crystal  symmetry  functional  excess enthalpy over a mechanical mixture of I$\bar{4}$2d CdGeN$_2$ and I$\bar{4}$2d CdSiN$_2$ [meV atom⁻¹]
Cd$_2$GeN$_4$Si  I$\bar{4}$  ωB97X  3.402